Computed values

Calculations on the (010) face of Si4C3Ge in Cm, #8 (thickness t = 6.4 Å) with DFT (PBEsol) yield a calculated smallest direct gap of 1.085 eV.